Task: estimate the r²SCAN result for Pb₂HfTiO₆ in P4mm.
Answer: volume 13 Å³/atom

Q: What does GGA-PBEsol give for VWO₅ in I4mm (on the lattice of HfWO5)?
A: The mean distance to the nearest neighbour is 1.907 Å and the mean distance from the V site to its 5 nearest neighbours is 1.939 Å.

Q: What does PBE0@PBE give for LaSi₂NbO₈ in I4̄m2 (+2.25% biaxial strain in the (001) plane, other dimensions held)?
A: The computed smallest direct gap is 4.935 eV.

Q: What does SevenNet-l3i5 (machine-learned potential) give for In2Ga2SeTe3 in Fmm2?
A: The volume is 31 Å³/atom.

Task: estimate the SevenNet-l3i5 (machine-learned potential) result for HfZnO₃ in R32 (+2.25% uniaxial strain along [0001], other dimensions held).
Answer: energy relative to the unstrained cell 3.169 meV/atom and uniaxial stress, positive in tension 3.521 GPa

Task: estimate the r²SCAN result for Ge₃Pb₂C₃ in P3m1.
Answer: density of states within about 0.2 eV of the Fermi level 0.311 states/eV per atom

Q: What does r²SCAN give for BaSr₄V₅O₁₅ in P4/mmm?
A: The net magnetic moment is 0.2 μB/atom.

Q: What does LDA give for Ga₅Al₃Se₈ in P3m1?
A: The volume is 24 Å³/atom.

Q: What does GGA-PBEsol give for TiMoSeS in P3m1 (+1.5% uniaxial strain along [11-20])?
A: The density of states within about 0.2 eV of the Fermi level is 0.710 states/eV per atom, the mean Fermi velocity is 3.725 10⁵ m/s, the energy relative to the unstrained cell is 1.757 meV/atom and the uniaxial stress, positive in tension is 2.521 GPa.

Task: estimate the HSE result for HfGeSi₂O₈ in I4̄m2.
Answer: computed band gap 3.3 eV

Q: What does GGA-PBE give for an isolated sheet of Hf₂ZrSe₆ (-3% biaxial strain in its plane)?
A: The work function is 5.1 eV.

Q: What does GGA-PBEsol give for Ag6ZnSn in Pmm2 (at 5 GPa)?
A: The density of states within about 0.2 eV of the Fermi level is 0.314 states/eV per atom.

Task: estimate the GGA-PBEsol result for PdPt₃ in P4/mmm.
Answer: volume 15 Å³/atom

Q: What does GGA-PBEsol give for In₄GaAl₂P₇ in R3m?
A: The mean electron effective mass is 0.12 m_e.

Task: estimate the r²SCAN result for CaSrZr₂O₆ in P4/mmm.
Answer: formation energy -3.5 eV/atom

Q: What does GGA-PBE give for CoCu₂In in P4/mmm?
A: The density is 9.109 g/cm³, the mean distance to the nearest neighbour is 2.634 Å, the lattice constant a is 3.725 Å, the lattice constant c is 3.954 Å and the mean distance from the In site to its 14 nearest neighbours is 2.836 Å.